DFT results

At the PBEsol ΔSCF on HSE06 geometries level, a Si atom (bonded to 1 S at 2.12 Å and 3 Si at 2.33 to 2.40 Å; bonded to the added S; 0.8 Å into the Si from the interface) at a Si dangling bond (backed by three Si, a model of the Pb1 centre) with added SH (charge 0; 0.4 Å into the amorphous SiO2 from the interface) in a stack of SiO₂-covered Si(001) (remark: atoms' shifts narrowly missed their lab check; one small model of the interface; the frozen core made Si's shifts 12% too large in test molecules) shows a ΔBE(Si 2p) vs. the interior mean of defect-free Si of 0.41 eV, a Si 2p binding energy shift due to initial-state effects, relative to the line averaged over the silicon interior before the defect is introduced of 0.14 eV and a final-state relaxation part of the Si 2p chemical shift vs. the average line inside defect-free silicon of 0.27 eV.